Calculations on wurtzite magnesium oxide (P63mc, hexagonal) (-1.5% biaxial strain in the (11-20) plane) with DFT-HSE06 yield a calculated energy gap of 5.10 eV. Experimentally, unstrained MgO (rock-salt, Fm-3m) has a band gap of 8.0 eV (approximate value).
Calculations on InScS3 (P63/mmc) with PBE0 yield a calculated energy gap of 2.54 eV.
Calculations on Cu2MgSe2 (P-4m2, tetragonal) (+1% uniaxial strain along [100], other dimensions held) with HSEsol (remark: doubtful: the step to a band edge, which was taken from another method's bands, may not hold here) yield a calculated energy gap of 0.44 eV.
Calculations on YScAlN3 (P3m1) (+1.6% uniaxial strain along [1-100]) with WC yield a calculated energy gap of 0.33 eV.
With HSE06@PBE, we obtain for ordered Ga0.5Al0.5N (Cm, monoclinic) a calculated energy gap of 4.04 eV.
Calculations on SbBAs2 (P-3m1, trigonal) with r2SCAN+rVV10 yield a calculated energy gap of 0.00 eV.
With revTPSS, we obtain for a sheet of As4P3Br3 (+2.4% uniaxial strain along a shortest lattice vector) a calculated energy gap of 0.79 eV.
Calculations on GaInY3N5 (R3m, rhombohedral) with r2SCAN+rVV10 yield a calculated energy gap of 1.65 eV.